formula	symmetry	system	method	remark	result	observed
NbS2Se2W	P3m1, No. 156	neutral missing S atom (V(S)) (next to 3 Nb), relative to the pure elements, supercell of 24 atoms	PBE+D3(BJ)	-	formation energy 3.1 eV	-
Hf2SnGeO8	Immm	-	DFT (LDA)	-	hole mass (harmonic mean over directions) 1.605 m_e; shear modulus (Hill average) 104.8 GPa; Young's modulus (Hill average) 273.2 GPa; highest zone-centre vibration of the computed cell 804.4 cm⁻¹; energy of mixing from HfGeO4 and HfSnO4 in the Cmmm structure 3.700 meV/atom; Poisson's ratio (Hill average) 0.303	-
Ge3Si2Sn	P1, No. 1	Al substituting for Sn (Al(Sn)) (site 2 of 2), 1-in-4 replacement	optB88-vdW	doubtful: it includes the strain energy of another functional's geometry	substitution energy -0.5 eV	-
ZnO	Imm2	neutral O interstitial, under -4.5% of biaxial strain in the (110) plane, 32-atom cell, O-rich	DFT-PBEsol	-	formation energy 2.1 eV	-
stage-1 C6Li	-	B substituting for C (B(C)), B doping level: 8.33%	PBE+D3(BJ)	-	density of states within about 0.4 eV of the Fermi level 0.110 states/eV per atom	-
alpha-Ti (0001)	-	film thickness 9.2 Å	MS2	-	computed band gap 0.0 eV	bulk Ti (P63/mmc): band gap = 0 eV (a metal, no gap)
InO8ScTa2	P2, No. 3	-	DFT-r2SCAN	-	mean distance from In to its 6 nearest neighbours 2.168 Å; mean distance from Sc to its 6 nearest neighbours 2.133 Å	-
RbBr	Pm-3m	(110) surface, 16.8 Å film	HSE06@PBE	-	computed smallest direct gap 4.976 eV	bulk RbBr (Fm-3m): band gap = 7.7 eV (single crystal)
WMoSi4	C2/m	(100) surface, 15.6 Å film	RPBE	doubtful: it includes the strain energy of another functional's geometry	surface energy 2.3 J/m²	-
Ge3PtSr (100)	I4mm, No. 107	film thickness 4.5 Å	DFT-r2SCAN	doubtful: it includes the strain energy of another functional's geometry	surface energy 0.8 J/m²	-
C	-	B substituting for C in a sheet, 1 in 54	DFT-PBE	-	work function 5.0 eV	-
AlGa2InO6	R3, No. 146	-	DFT-PBEsol	-	static dielectric constant 14	-
C5Hf2Mo2Nb2	Cm, No. 8	-	r2SCAN+rVV10	-	density of states within about 0.4 eV of the Fermi level 0.336 states/eV per atom	-
D03 Mn3Si	-	Ge substituting for Si (Ge(Si)), Ge doping level: 25%	revTPSS	-	density of states within about 0.4 eV of the Fermi level 0.771 states/eV per atom; spin polarisation near the Fermi level -11.53 %; net spin moment of the cell 11.81 μB; largest spin moment on one atom 1.697 μB	-
BeBr2	P3121, No. 152	B substituting for Be (B(Be)), 1-in-9 replacement	DFT-PBE	-	substitution energy 4.3 eV	-
FeS4Ti2	C2/m, No. 12	-	DFT-PBEsol	-	density of states within about 0.2 eV of the Fermi level 0.515 states/eV per atom	-
GaInN4ScY	Pmm2, No. 25	-	RPBE	doubtful: it includes the strain energy of another functional's geometry	energy of mixing from Y2ScInN4 and Ga2ScInN4 in the Pmmm structure -13.73 meV/atom	-
Hf2N5Ti2Zr	C2/m, No. 12	-	r2SCAN+SOC	-	computed band gap 0.0 eV	-
CSn	I-4m2, No. 119	In substituting for Sn (In(Sn)), -1.5% (001) epitaxial strain, dopant fraction 1/16	RPBE+D3	-	computed widest gap near the Fermi level 0.804 eV; computed gap between filled and empty levels 0.000 eV	-
1T-Se2Sn	-	isolated sheet, 1 layer thick	PBE+D3(BJ)	-	mean distance to the nearest neighbour 2.724 Å; height between the outermost atoms 3.198 Å; lattice constant a 3.819 Å	-
CSZr2 MAX phase	-	-	DFT-PBE	-	density of states within about 0.2 eV of the Fermi level 0.205 states/eV per atom	-
wurtzite MgTe	P63mc	(10-10) surface, 15.8 Å film	PBEsol+D3	-	electron affinity 3.4 eV	-
3C-CSi (110)	-	slab thickness 12.3 Å, H-passivated	HSE06@PBE	-	electron affinity 2.9 eV	-
MoSe2Te6W3	Pmm2, No. 25	-	DFT-PBE	doubtful	hole mass (harmonic mean over directions) 0.584 m_e	-